formula; symmetry; system; method; remark; surface energy per unit area [J m⁻²]
Bi4Sc5Te; I4/m; (110) slab, 13.2-Å-thick slab; PET-MAD-S 1.6 (machine-learned potential); -; 0.76
InMg2Ba6; Fmmm; (100) slab, 12.1-Å-thick slab; r²SCAN+SOC; doubtful: it includes the strain energy of another functional's geometry; 0.38
Zr8Si; I4/mmm; (001) slab, 4.2-Å-thick slab; r²SCAN; -; 1.52
CoVS3; P21/m; (100) surface, 5.8 Å film; HSE; doubtful: it includes the strain energy of another functional's geometry; 1.08
PtCo2Te6; P-31m; (10-10) slab, 11.6-Å-thick slab; GGA-PBEsol; -; 0.91
Cu5Ag; Cmmm; (010) slab, 5.5-Å-thick slab; r²SCAN; -; 1.83
Ga2In3P3Sb2; Cm; (010) slab, 6.3-Å-thick slab; GGA-PBEsol; -; 0.60
Ta2Ti; I4/mmm; (110) slab, 13.9-Å-thick slab; vdW-DF-C09; -; 2.64
Zn2Co5Mn; I4/mmm; (100) slab, 10.0-Å-thick slab; HSE; doubtful: it includes the strain energy of another functional's geometry; 1.51
CoNi2Te2; Ibam; (110) surface, 10.3 Å film; HSE; doubtful: it includes the strain energy of another functional's geometry; 0.96
IrCrTi2; Fm-3m; (110) slab, 8.6-Å-thick slab; PET-OMat-S (machine-learned potential); -; 2.25
Co6FeMn5; Cmmm; (010) slab, 6.0-Å-thick slab; HISS; doubtful: it includes the strain energy of another functional's geometry; 0.99
TaYGe; P4/nmm; (100) slab, 10.0-Å-thick slab; vdW-DF3-opt1; doubtful: it includes the strain energy of another functional's geometry; 2.01
NbTa2; P-3m1; (10-10) slab, 8.0-Å-thick slab; WC; doubtful: it includes the strain energy of another functional's geometry; 2.89
In4Ag2PdBa; R-3m; (10-10) slab, 4.0-Å-thick slab; GGA-PBEsol; -; 0.84
Zn6NiIrBa2; R-3m; (11-20) slab, 6.6-Å-thick slab; GGA-PBEsol; -; 1.00
Al6Rh5Ru; Immm; (001) slab, 12.6-Å-thick slab; optB88-vdW; doubtful: it includes the strain energy of another functional's geometry; 2.16
FePt4; I4/m; (100) surface, 9.2 Å film; HSE12s; doubtful: it includes the strain energy of another functional's geometry; 2.11
Tl2Pd; I4/mcm; (101) slab, 10.9-Å-thick slab; r²SCAN; -; 0.53
FeScGe; I4/mmm; (001) slab, 12.5-Å-thick slab; GGA-PBEsol; -; 0.79
HgCaO2; R-3m; (11-20) slab, 7.1-Å-thick slab; r²SCAN; -; 0.66
HfZr3NbN5; I4mm; (110) surface, 4.5 Å film; optPBE-vdW; doubtful: it includes the strain energy of another functional's geometry; 1.55
IrGe4; Ccce; (001) slab, 8.5-Å-thick slab; r²SCAN+SOC; doubtful: it includes the strain energy of another functional's geometry; 1.11
Y2CuAl3; Cm; (010) surface, 4.4 Å film; GGA-PBEsol; -; 1.46
Co3PdNi2; P3m1; (11-20) surface, 5.1 Å film; r²SCAN; -; 2.12
Cu4Pt5Mo; P4/mmm; (101) slab, 8.2-Å-thick slab; GGA-PBEsol; -; 2.32
IrFe4; I4/m; (110) slab, 4.6-Å-thick slab; HSE; doubtful: it includes the strain energy of another functional's geometry; 2.18
Pd2YSi; P63/mmc; (10-10) slab, 7.3-Å-thick slab; SCAN+rVV10; doubtful: it includes the strain energy of another functional's geometry; 2.01
Cd2Au4Ca; I4/mmm; (100) slab, 7.1-Å-thick slab; r²SCAN; -; 0.97
Ir2SrAs2; I4/mmm; (100) slab, 6.1-Å-thick slab; DFT-LDA; doubtful: it includes the strain energy of another functional's geometry; 1.51
Sr2MgBi2; Cmc21; (110) surface, 18.8 Å film; optPBE-vdW; doubtful: it includes the strain energy of another functional's geometry; 0.78
Zr6CN2; P-31m; (10-10) slab, 9.8-Å-thick slab; GGA-PBEsol; -; 2.08